r2SCAN run on HfTiAg2Ge4 (P4mm) finished: quadrupole coupling size (Ti) = 3.11 MHz, highest NQR line (Ti) = 0.666 MHz, field gradient Vzz (Ag) = 1.52 ×10²¹ V/m², field gradient's asymmetry (Ag) = 0.76
r2SCAN run on Sr3La3Sn4 (Amm2) finished: elastic constant (C11) = 75.0 GPa, elastic constant (C12) = 25.0 GPa, elastic constant (C13) = 20.4 GPa, elastic constant (C22) = 88.2 GPa, elastic constant (C23) = 20.9 GPa, elastic constant (C33) = 84.7 GPa
r2SCAN+rVV10 run on Sc2Te3 (P-1) finished: elastic constant (C44) = 30.6 GPa, elastic constant (C55) = 30.2 GPa, elastic constant (C66) = 29.1 GPa, elastic constant (C14) = -0.5 GPa, elastic constant (C15) = 1.6 GPa, elastic constant (C16) = 0.5 GPa
r2SCAN run on Ni2MnIn (I4/mmm) finished: states at the Fermi level = 0.41 per eV per atom
r2SCAN+U run on PbMnCr2O8 (C2/m) finished: sizes of spin moments (with spin-orbit coupling, Mn) = 4.04 μB
r2SCAN run on Sc4GeCBi (Cmcm) finished: wavelength (dip in reflectance) = 480 nm, reflectance (dip in reflectance) = 40 %
r2SCAN+rVV10 run on C22H20F12HgN4P2 (P-1) finished: electrons per atom (filled shells, N 2p) = 3.1, band centre from the valence band top (filled shells, N 2p) = -5.87 eV, electrons per atom (filled shells, H 1s) = 0.7, band centre from the valence band top (filled shells, H 1s) = -5.62 eV, electrons per atom (filled shells, Hg 5d) = 9.8, band centre from the valence band top (filled shells, Hg 5d) = -5.93 eV
r2SCAN run on FeAl (Cmmm) finished: net magnetic moment = 0.00 μB per atom
r2SCAN run on MoCo2Ru (P4/mmm) finished: reflectance (450 nm) = 68 %, reflectance (550 nm) = 68 %, reflectance (633 nm) = 68 %, reflectance (650 nm) = 68 %
r2SCAN+rVV10 run on KBrCl (C2/m) finished: electron mass (at 19° from a) = 0.63 m_e, electron mass (along b) = 6.6 m_e, electron mass (at 19° from the normal to the ab plane) = 31 m_e
r2SCAN run on Sc4FeAl (C2/c) finished: mean Bader basin volume (Sc) = 15.2 Å³, mean Bader basin volume (Fe) = 26.6 Å³, mean Bader basin volume (Al) = 39.8 Å³
r2SCAN run on NbMnCoPt (Pmmm) finished: mean interband ε2 from 800 to 2500 nm = 24
r2SCAN run on KAg2Cd2F7 (Imm2) finished: energy above hull = 76 meV/atom, cohesive energy = 3.30 eV/atom, density = 5.02 g/cm³
r2SCAN run on Hf4ZnIn2 (Cmmm) finished: absorption of a small sphere in water (400 to 700 nm) = 11 μm²/μm³, absorption of a small sphere in water (700 to 1350 nm) = 4.6 μm²/μm³
r2SCAN run on Sr2PdGe2 (C2/m) finished: nearest neighbours (Ge–Ge) = 2.42 Å, nearest neighbours (Pd–Ge) = 2.56 Å, nearest neighbours (Sr–Ge) = 3.18 Å
r2SCAN+rVV10 run on C10H14 (P2_1/c) finished: gap slope with pressure = -238 meV/GPa, calculated gap slope with log volume = 2.02 eV, calculated least direct gap slope with log volume = 2.02 eV, hydrostatic bulk modulus = 8.5 GPa